Computed values

Q: What does PBE0-D3(BJ)//ωB97X-D3(BJ) give for the reactant complex of the gas-phase oxidative addition Cu(acac) + HI → CuH(acac)I (singlet; acac: acetylacetonate) (remark: not checked against measurements)?
A: The enthalpy change from the free reactants at 298 K is -72.4 kJ/mol.

Q: What does r²SCAN ΔSCF on r²SCAN+rVV10 geometries give for a C atom (bonded to 2 O and C) of intact adsorbed acetic acid on AlN(0001) surface with three F atoms per four surface Al atoms (adsorbate coverage of 1.00 per nm²) (remark: not checked against measurements; the slab has an unscreened polarization field; a bond of the surface opens; less sure, as electrons probably drifted into a level that the hole pulls down)?
A: The C 1s XPS chemical shift referenced to the C atom bonded to C and 2 O in the free AcOH molecule is 1.40 eV and the relaxation contribution to the C 1s chemical shift, referenced to carbon bonded to 2 O and one C in the free AcOH molecule is -2.09 eV.

Task: estimate the r²SCAN ΔSCF result for a pair made of the O self-interstitial and Hf incorporated on the Ga sublattice in beta-Ga2O3 (charge -1, on the Ga site with 6 O at 1.94 to 2.07 Å, atom: Hf with 7 O at 2.04 to 2.31 Å, part of the defect) (remark: such values missed their lab check, which had only other elements; the frozen core may make Hf's shifts 10 to 20% too large).
Answer: Hf 4f core-level shift with respect to Hf_Ga in the +1 charge state -1.55 eV, Hf 4f initial-state CLS vs. Hf_Ga (q = +1) -1.47 eV and core-hole screening contribution to the Hf 4f binding-energy shift with respect to substitutional Hf_Ga with charge +1 -0.08 eV

Task: estimate the PBEsol result for the band of the Si-O stretch of OH bonded to Si (2 modes per cell) at the reacting site before the step Mg-O-H* + Hf(NMe2)4 → Mg-O-Hf(NMe2)3* + HNMe2 (earlier: MgCp2 binds at O-H and loses Cp as CpH, then H2O replaces the grafted group's Cp with OH, releasing CpH) on α-cristobalite SiO2(101) with a single-silanol density of 4.9 nm⁻² (supercell cross-section 1.6 nm²) (remark: other bonds also changed, which the equation doesn't show).
Answer: bond length averaged over the stretching bonds 1.650 Å

Q: What does TASK give for oxygen interstitial close to the amorphous Al2O3/amorphous InGa3Zn2O8 interface (site 2.2 Å deep on the a-InGa3Zn2O8 side of interface 1, coordination 1 Al + 1 In + 1 Zn for q = +2, 2 Al + 1 Ga + 1 Zn for q = -2) (remark: one site in one model; a metastable level in HSE06; includes a wider rearrangement of the stack; not converged with the cell's size; its depth differs with its charge; the same calculation in HSE06 missed its lab check)?
A: The thermodynamic transition level ε(0/-1) relative to the valence band maximum of amorphous InGa3Zn2O8 is 1.49 eV.

Q: What does r²SCAN+rVV10 give for a surface N atom (bonded to 4 Si; 1.9 Å below the adsorbate-free surface's top heavy atom; one of 3 alike) beside intact adsorbed HNMe2 on clean β-Si3N4(10-10) slab (adsorbate coverage of 0.76 per nm²) (remark: a bond of the surface opens)?
A: The length of the shortest nitrogen–silicon bond is 1.84 Å and the length of the longest nitrogen–silicon bond is 2.08 Å.

Q: What does RPBE on r²SCAN+rVV10 geometries give for a ferroelectric Pca2_1 Hf0.5Zr0.5O2(001) film sandwiched between W(110) electrodes under short-circuit conditions (8-cation-layer film, cation-ordered, strained bcc W electrodes matching the film, abrupt single domain, cubic fluorite taken as zero polarization, Ti in place of W in the top electrode's first plane, the top interface at the head of P) (remark: the same calculation in HSE06 missed its lab check; a band edge is near the Fermi level in r2SCAN+rVV10, so carriers may spill into the film; electrons in the film probably pin an interface's barrier)?
A: The Φ_n (P pointing away from the interface) is 1.19 eV, the conduction-band offset from the electrode Fermi level (P toward the interface) is 0.24 eV, the hole injection barrier at the electrode from which the polarization points away is 2.94 eV and the Φ_p (P pointing toward the interface) is 3.89 eV.

Q: What does RPBE//rev-vdW-DF2 give for CH3OH on Ir(111) in the presence of preadsorbed acac (1.9 ligands/nm²) (1.61 nm² cell, acac: acetylacetonate) (remark: the same calculation in rev-vdW-DF2 missed its lab check on clean surfaces; the clean surface's cell may differ in width)?
A: The weakening of adsorption relative to the clean surface (positive if weaker) is 0.14 eV.

Task: estimate the RPBE//r²SCAN+rVV10 result for the reaction MoCl5 → MoCl4* + Cl* (dissociative adsorption) on bare Pd(111) (1.05 nm² cell) (remark: r2SCAN+rVV10 missed its lab check on barriers; its electronic state is in doubt).
Answer: forward reaction barrier from the adsorbed state 0.12 eV, ΔE_TS with reactants at infinite separation as reference -0.82 eV and ΔE‡_rev 0.19 eV

Q: What does HSE06 on r²SCAN geometries give for an O atom (bonded to 3 In and 1 Zn; 2.99 Å from the defect) at an O vacancy holding one H (charge -1; as H on metal; the missing O was bonded to 3 In; nearest metals In at 1.9 Å, In at 2.2 Å, In at 2.2 Å, Zn at 3.5 Å and Zn at 3.5 Å) in amorphous InGaZnO_x (In/Ga/Zn molar ratio 3/1/2) (remark: such values missed their lab check; a learned potential made the glass; it may ionize in a larger cell; metals trap two of the electrons, and in HSE06 such forms are almost never as stable as charge +1; includes a lasting rearrangement of the glass)?
A: The C_Q(¹⁷O) is -3.47 MHz.

Q: What does r²SCAN+rVV10 give for the ligand transfer F* + SiCl2(CH3)2 → Cl* + SiFCl(CH3)2, which hands Cl to a top Zr atom (originally bonded to 6 F) on non-crystalline ZrF4 (1.39 nm^2 surface supercell) (remark: not checked against measurements; one site of one small amorphous model)?
A: The reactant adsorption energy before reaction (negative means binding) is -0.61 eV, the reaction energy from the separated reactants to the separated products is -0.22 eV, the reaction energy before product desorption, relative to the separated reactants is -0.91 eV and the desorption energy (E_des) of the gas-phase product is 0.69 eV.

Q: What does rev-vdW-DF2 give for Al(CH3)I2* → Al(CH3)I* + I*, Al/Cu-terminated η2-CuAl(001), axes b < c < a (remark: this method missed its lab check; the saddle has no imaginary mode on a rigid slab)?
A: The activation energy from the adsorbed reactant is 0.36 eV and the E_TS relative to the gas-phase reactant is -1.92 eV.

Q: What does r²SCAN+rVV10//rev-vdW-DF2 give for the reaction Rh(CH2CHCHCH2)(Cp)* → Rh(cyclo[CCHCHCHCH])(CH2CHCHCH2)* + H* on Rh(100) (remark: the same calculation in rev-vdW-DF2 missed its lab check; it probably has a faster way to split)?
A: The E_TS relative to the gas-phase reactant is -4.21 eV.

Q: What does rev-vdW-DF2 give for interstitial H in the subsurface of Al/Ru-terminated RuAl(110) (areal hydrogen concentration 1.3 nm⁻², lowest-energy configuration with the atom 2.15–4.3 Å below the surface)?
A: The height of the hydrogen atom over the uppermost atoms of the pristine surface is -3.59 Å, the shortest H–Ru distance is 1.68 Å, the shortest H–Al distance is 1.84 Å and the Bader effective charge of H is -0.50 e.

Task: estimate the HSE06 result for lanthanum- and hydrogen-doped tetragonal ZrO2 (space group P42/nmc) with La on 3.12% of the cation sites and H on 1.56% of the anion sites (unstressed, disorder represented by a single Zr31LaO63H quasirandom cell) (remark: not checked against measurements).
Answer: calculated band gap E_g (counting any defect levels) 5.4 eV

Q: What does DD-PBE0 on HSE06 geometries give for a pair made of Mo incorporated on the In sublattice and Al incorporated on the In sublattice in c-In2O3 (charge +1, spin 1, on the In site with 6 O at a mean 2.18 Å and the In site with 6 O at a mean 2.19 Å, about C1 symmetry, nucleus: In with 6 O at 2.12 to 2.26 Å, 3.3 Å from the atom with the most spin)?
A: The e²Qq/h of ¹¹⁵In is 143 MHz and the ∫(ρ↑ − ρ↓) dV over the atom's Voronoi cell is 0.009 electrons.

Task: estimate the r²SCAN+rVV10 result for the etch step CHF3(g) → CHF2 (on 3 Re) + F (on 1 Re) (CHF3 breaking its C-F bond) on clean Re(0001) (1.05 nm^2 surface supercell) (remark: not checked against measurements).
Answer: reactant adsorption energy before reaction (negative means binding) -0.27 eV, reaction energy with the separated reactants as the zero of energy -0.72 eV and relative energy of the most energetically favourable product found for the same dissociation (separated reactants taken as zero, bonding possibly unlike that in the equation) -0.80 eV

Q: What does ωB97M-V//ωB97X-D3(BJ) give for the pre-reaction complex of the gas-phase ligand exchange RhCl(CO)2 + GeH4 → RhH(CO)2 + GeH3Cl (S = 0) (remark: not checked against measurements)?
A: The enthalpy change from the free reactants at 298 K is -75.0 kJ/mol.

Task: estimate the rev-vdW-DF2 result for an ordered monolayer of the amine C12H27N (R-NH2 → RNH2*, R = dodecyl) on bare tetragonal SrTiO3(001), TiO2-ended (coverage 3.3 molecules nm⁻², 1 per surface cell) (remark: not checked against measurements).
Answer: SAM formation energy per molecule vs the unfunctionalized surface and gas-phase precursor (negative if exothermic) -2.08 eV and monolayer formation energy per unit area from the uncoated surface and the gas (negative if favourable) -6.9 eV/nm²

Task: estimate the ωB97X-D3(BJ) result for the product complex of the gas-phase protolysis Co(Me-amd)2 + HCOOH → Co(Me-amd)(HCOO) + HMe-amd (quartet; HMe-amd: N,N'-dimethylacetamidine, Me-amd: N,N'-dimethylacetamidinate).
Answer: ΔS(298 K, 1 bar) relative to separated reactants -157.5 J/(mol K), overall charge on the first reactant's atoms by Hirshfeld (stockholder) partitioning 0.27 e and net spin population on the first reactant fragment 2.91

Q: What does r²SCAN+rVV10//rev-vdW-DF2 give for the reaction Ti(CH3)2Cp2* → Ti(CH3)Cp2* + CH3* on Si-terminated C54-TiSi2(111) precovered with 5.5 I per nm² (1.82 nm² cell) (remark: the same calculation in rev-vdW-DF2 missed its lab check on clean surfaces' barriers; the surface itself rearranges; no saddle, and the path may rise further)?
A: The maximum energy along the proposed reaction path, relative to the adsorbed reactant is 0.05 eV.

Q: What does RPBE on rescaled r²SCAN geometries give for a free-standing 1.14 nm thick (001) film of TaP (I41md) (8 atomic layers, unlike faces with the top one Ta-terminated, with 9 N atoms/nm² adsorbed in an ordered layer on the top face) (remark: this method missed its lab check on elements' work functions)?
A: The mean work function φ (upper and lower surfaces) is 6.04 eV.

Task: estimate the r²SCAN-D4//ωB97X-D3(BJ) result for the pre-reaction complex for Mo(CO)5 + SiH(OSiH3)3 → MoH(Si(OSiH3)3)(CO)5 in the gas phase (singlet; second reactant: a molecular model of a hydride; surface modeled: silica) (remark: not checked against measurements).
Answer: enthalpy change from the free reactants at 298 K -79.0 kJ/mol

Q: What does r²SCAN ΔSCF on r²SCAN+rVV10 geometries give for a C atom (bonded to 3 H and N; one of 6 alike) of intact adsorbed SiH(NMe2)3 on clean m-ZrO2(-111) (adsorbate coverage of 0.75 per nm²) (remark: not checked against measurements)?
A: The C 1s core-level shift relative to C bonded to 3 H and N in gas-phase SiH(NMe2)3 is -0.57 eV, the C 1s BE shift (initial-state only, vs. C bound to 3 H and N in (Me2N)3SiH gas) is 0.41 eV and the final-state component of the C 1s XPS shift relative to C with 3 H and N neighbors in gaseous tris(dimethylamino)silane is -0.98 eV.

Q: What does harmonic transition-state theory on r²SCAN+rVV10//rev-vdW-DF2 give for the reaction CHCHN* → HCN* + CH* on Ni/Si-terminated NiSi(010) (axes b < a < c) (remark: the same calculation in rev-vdW-DF2 missed its lab check on barriers; the barrier may be too low, as DFT didn't follow the whole path)?
A: The log10 k_fwd (s⁻¹) at 200 °C is -0.4, the log10 k_fwd (s⁻¹) at 300 °C is 2.0, the log10 k_fwd (s⁻¹) at 400 °C is 3.7 and the log10(k_rev/s⁻¹) at 300 °C, per site at unit coverages is 1.8.

Task: estimate the HSE06 result for Ga on Si's site near the interface of amorphous SiO2 on amorphous InGaZnO4 (model 2) (distance to interface 1 = 2.8 Å, in a-SiO2, O coordination number 4) (remark: one site in one model).
Answer: net spin polarization N↑ − N↓ in charge state -1 0.00 μ_B, nearest-neighbor distance of the Ga atom, to O, charge state -1 1.800 Å and atomic charge of Ga in the intrinsic atomic orbital basis, charge state -1 1.20 e

Q: What does RPBE give for CW (P-6m2, no. 187) (structure type WC, compressive load ∥ [2-1-10], other σ_ij = 0) (remark: the structure may change to another form before the highest stress; past the first instability in r2SCAN)?
A: The true compressive stress at 21% compression is 205.2 GPa, the true compressive stress at 21.5% compression is 203.9 GPa, the true compressive stress at 22% compression is 203.6 GPa, the true compressive stress at 24% compression is 212.3 GPa, the true compressive stress at 26% compression is 232.0 GPa and the true compressive stress at 28% compression is 270.1 GPa.

Q: What does HSE06 give for a pair made of Y incorporated on the Zr sublattice and C incorporated on the O sublattice in HfO4Zr (Pc, no. 7) (atomically ordered alloy, global-minimum geometry for each charge state q) (remark: not checked against measurements)?
A: The charge-state +2 relaxation volume, Fermi level pinned to the valence band edge is 12.7 Å³ and the relaxation volume for q = +2, E_F at the CBM is 16.2 Å³.

Q: What does r²SCAN-D4/SMD//B3LYP-D4 give for Si-H cleavage, SiH2(GeH3)-H cluster for SiGe, F⁻ with NH4⁺, aqueous (extra explicit H2O: 3, etchant: 1 mol/L, preassociated, mechanism: associative) (remark: this method missed its lab check)?
A: The ΔG_RC relative to isolated reactants (T = 25 °C) is 33.5 kJ/mol, the activation free energy from the separated reactants to the first transition state (Si–F bond formation) at 25 °C is 67.3 kJ/mol, the ΔG(INT) vs. separated reactants (adduct, 25 °C) is 48.0 kJ/mol, the Gibbs free energy of TS2 (Si–H bond cleavage with H transfer) relative to the separated reactants at 25 °C is 83.7 kJ/mol and the free energy of the product complex with respect to the isolated reactants at 25 °C is -20.2 kJ/mol.

Task: estimate the PBEsol result for the Mo impurity on the (110) surface of W (Im-3m, no. 229) ((5 4 -1) vicinal without reconstruction, Mo adatoms on 11.6 Å wide terraces separated by steps running along [1-11], Mo–Mo spacing 8.2 Å parallel to the steps).
Answer: magnetic moment on the Mo atom 0.0 μ_B

Task: estimate the PBEsol result for F randomly substituted for Al in Al (Fm-3m, no. 225) (concentration of 12.0 per 100 host sites) (remark: the lattice partly rebuilt itself on relaxing).
Answer: crystal density 2.63 g cm⁻³ and volume dilatation referred to a perfect lattice of as many sites (uncertain by no less than 0.5 percentage points) 1.5 %

Task: estimate the rev-vdW-DF2 result for the reaction Sc(Me-amd)3(g) + 3 Al(CH3)3(g) → Al3Sc(s) + 3 CH3CHNCH3(g) + 9/2 C2H4(g) + 3 HCN(g) + 6 H2(g) (Me-amd: N,N'-dimethylacetamidinate) (remark: this method missed its lab check, putting depositions too far uphill).
Answer: Gibbs free energy change at 400 °C for gaseous reactants and products each at 1 bar 0.80 eV